Computed values

[PET-OMat-S (machine-learned potential)] AsMn₂P in Pmc2₁, no. 26, 3 + 3 superlattice: ΔHf = -0.48 eV per atom
[DFT-PBE] ZrTaSi2 in Pmn21: DOS within ~0.4 eV of EF = 0.442 states/eV per atom
[DFT-PBEsol] AlB₂N₄Sc in P3m1, no. 156, 1 + 1 superlattice: average electron effective mass = 1.13 m_e
[DFT-PBEsol] AsIn₄P₂Sb in P-4m2, no. 115, 1 + 1 superlattice: calculated electronic band gap = 0.00 eV
[PET-OMat-S+D3(BJ) (machine-learned potential)] tungsten sulfoselenide (WSeS) in P-3m1, no. 164, 4 + 4 superlattice: average volume per atom = 18.8 Å³ per atom
[PET-MAD-S 1.6 (machine-learned potential)] HfN₂Zr in P-6m2, no. 187: Hill shear modulus = 172.8 GPa, aggregate Young's modulus Y (VRH) = 412.5 GPa, single-crystal elastic constant C11 = 463.5 GPa, single-crystal elastic constant C12 = 87.60 GPa, single-crystal elastic constant C13 = 100.6 GPa, single-crystal elastic constant C33 = 516.9 GPa
[PET-OMat-S (machine-learned potential)] FeMnNi in I4mm, no. 107: ΔHf = 0.02 eV per atom
[SevenNet-0 (machine-learned potential)] CdO₂Zn in P3m1, no. 156: ΔHf = -1.21 eV per atom
[PET-MAD-S 1.6 (machine-learned potential)] Al₂GaInN₄ in I-4, no. 82, 3 + 3 superlattice: average volume per atom = 11.8 Å³ per atom
[LAK] GaInS₂, 2D slab, two layers, turned 180°, S over a hollow (remark: doubtful): IP = 6.73 eV
[DFT (LDA)] BLi₂Sb in Fm-3m, no. 225: calculated electronic band gap = 0.00 eV
[PET-OMAD-S (machine-learned potential)] Al₂AsSb in P-4m2, no. 115, 1 + 1 superlattice: Hill shear modulus = 32.60 GPa, aggregate Young's modulus Y (VRH) = 82.31 GPa
[DFT-PBE] Cd₃MgS₄ in P-43m, no. 215: ΔHf = -0.83 eV per atom
[SevenNet-l3i5 (machine-learned potential)] AsBGaN in P3m1, no. 156: single-crystal elastic constant C44 = 34.74 GPa, maximum zone-centre vibrational frequency of the computational cell = 743.6 cm^-1
[rSCAN] CN₂Ta₄ in I-4m2, no. 119: DOS within ~0.4 eV of EF = 0.367 states/eV per atom
[PBE+U] FeMnO₈S₂ in C2/m, no. 12, 1 + 1 superlattice (remark: doubtful): directional harmonic mean hole mass ⟨1/mh*⟩⁻¹ = 8.236 m_e